First-principles data

Formula	Case	Method	Remark	Energy of the initial state with respect to the neutral site plus free H2 [eV]	Saddle-point energy relative to the neutral site and H2 at infinite separation [eV]	EFS − E(site⁰) − E(H2, gas) [eV]
V_O near the interface of HfO2/SiO2 on Si0.75Ge0.25(001) pseudomorphically strained to Si	0.3 Å into the Si0.75Ge0.25 from interface 1, the upper (001) face of Si0.75Ge0.25 against SiO2, total charge 0, reaction: Si-Si + H2 → Si-H + H-Si	HSE06	one path at one site in one model; not checked against measurements	-0.20	2.21	0.55
O-vacancy defect near the Al2O3–In0.5Ga0.5As(001) (cation-terminated) interface	2.0 Å into the amorphous Al2O3 from interface 1, the upper cation-terminated (001) face of In0.5Ga0.5As against Al2O3, total charge 0, reaction: the O vacancy + H2 → 2 H on its cations	HISS	one path at one site in one model; not checked against measurements	0.05	0.75	-1.33